PBEsol run on Zn₂ScPd₃ [P4/mmm, No. 123] finished: bulk modulus K = 147 GPa
PBEsol run on WAu [Cmme, No. 67] finished: volume per atom = 16 Å³/atom